At the GGA-PBEsol level, V substituting for Ti in TiIr2Ga (P4/mmm) (1 in 8) shows a substitution energy of 1.6 eV.
At the HISS level, a (010) slab of double perovskite La2ZnPtO6 (film 5.7 angstroms in thickness) (remark: doubtful: it includes the strain energy of another functional's geometry) shows a γ_surf of 1.8 J/m².
At the r2SCAN+D3(BJ) level, monoclinic Zr2TaSe4STe (Cm, no. 8) shows an atomic volume of 25 Å³/atom.
At the HSE06 level, a (010) slab of monoclinic IrCo5 (Cm, no. 8) (film 3.8 angstroms in thickness) shows an E_vac − EF of 4.5 eV.
According to r2SCAN+rVV10, a neutral In vacancy in Ba5InSi2 (I4/mcm) (32-atom cell, from the pure elements) has a defect formation enthalpy ΔHf of 1.4 eV.
According to HSE06, a neutral scandium-on-magnesium antisite defect in hexagonal Mg2Sc3Ni3 (P63/mcm, no. 193) (32 atoms/cell) has an electronic density of states near the Fermi level (within about 0.4 eV) of 0.635 states/eV per atom.
According to r²SCAN, Ga substituting for Al (site 1 of 5) in MgLa2Al7 (P-4m2) (1 in 28) has a substitution energy of -0.2 eV.
At the HISS level, Mg4Zn4S5Te3 (P3m1) shows a calculated largest energy gap near the Fermi level of 1.371 eV and a calculated HOMO-LUMO energy gap ΔEHL of 1.371 eV.
At the HISS level, a (010) slab of orthorhombic Ba2PtAuAl4 (Amm2, no. 38) (film 10.7 angstroms in thickness) shows an electronic density of states near the Fermi level (within about 0.2 eV) of 0.440 states/eV per atom.
According to PET-OMat-S (machine-learned potential), a neutral indium-on-arsenic antisite defect (site 7 of 7) in orthorhombic In7AlPAs7 (Pmm2, no. 25) (32-atom host supercell, chemical potentials taken from the elemental phases) has a defect formation enthalpy ΔHf of 1.8 eV.
According to HSE06, an iodine-on-selenium substitution in orthorhombic SrLaAgSSe2 (Cmcm, no. 63) (1 out of 12) has a calculated largest energy gap near the Fermi level of 2.212 eV and a calculated HOMO-LUMO energy gap ΔEHL of 0.000 eV.
According to rVV10, a tellurium-on-tin substitution in romarchite (SnO) (1 out of 16) has a substitution energy of 3.1 eV.
At the GGA-PBEsol level, an oxygen-on-boron substitution (next to 5 B and 1 C) in rhombohedral B13C2 (1 out of 52) shows a substitution energy of 0.1 eV.
According to SCAN+rVV10, a neutral lead-on-bromine antisite defect (site 2 of 3) in rhombohedral Pb2SnBr6 (R-3m, no. 166) (36 atoms/cell) has a total spin magnetic moment of the cell of 2.998 Bohr magnetons and a largest on-site spin moment of 0.616 Bohr magnetons.
At the r2SCAN+SOC level, a (001) slab of tetragonal Pd4Te (P-421c, no. 114) (film 5.7 angstroms in thickness) shows a calculated E_gap of 0.0 eV.
According to LDA, rhombohedral Ga2S2Te (R-3m, no. 166) has a lowest ω_opt(Γ) (< 0 if imaginary) of 38.08 cm^-1.